r2SCAN+rVV10 gives a free-standing (100) film of 6 cation layers cut from polar orthorhombic (Pca21) ZrO2 (polar axis c, 1×2 cell, bare, doped with 1 Ti for Zr per 51 Å² cell, dopants in the middle layers) (remark: not checked against measurements; includes the doped film's leaving its phase) a mean CN_eff(Ti) of 5.1, an average bond length d_avg at the Ti site of 1.940 angstrom, a mean Bader charge qB of titanium of 2.33 e and an average change in the vectors between bonded atoms far from any dopant of 0.35 angstrom.
r2SCAN+rVV10 predicts that a free-standing (001) film of 6 cation layers cut from polar orthorhombic (Pca21) HfO2 (polar axis c, 1×2 cell, with 2 × (OH⁻ added on the positive face and H⁺ added on the negative face), doped with 1 Ti for Hf per 52 Å² cell, dopants in the outermost cation layer at the polarization's negative face) (remark: not checked against measurements) has a mean CN_eff(Ti) of 4.5, an average bond length d_avg at the Ti site of 1.894 angstrom, a mean Bader charge qB of titanium of 2.27 e and an average change in the vectors between bonded atoms far from any dopant of 0.00 angstrom.